{"formula": "substitutional Mn on the Ru site of the Σ9(221)[11̄0] symmetric tilt grain boundary in CsCl-type RuAl", "case": "1.25 solute atoms per nm²", "xc": "DFT (LDA)", "Mn solute magnetic moment [μB]": 2.95}